Computed values

Formula, Case, Functional, Remark, Axial ⁶³Cu hyperfine coupling b (A∥ = a + 2b) [MHz]
baddeleyite-type HfO₂, "Si(Hf)-Cuᵢ complex, charge +2, spin 1/2, about C1 symmetry, nucleus: Cu with 5 O at 1.91 to 2.24 Å, 1 Si at 2.52 Å and 1 Hf at 2.74 Å, part of the defect and with the most spin", DD-PBE0 on HSE06 geometries, "transition-metal guests' couplings missed their lab check; the orbital term is left out, and may be large", -261